DFT results

Pb1 S4 Sr2 [P2_1/m], at the lattice parameters of Sr2GeS4 | DD-PBE0 | computed band gap 2.10 eV
calcite-type zinc(II) carbonate, ε_biax = -3% in the (11-20) plane | HSE | computed band gap 5.80 eV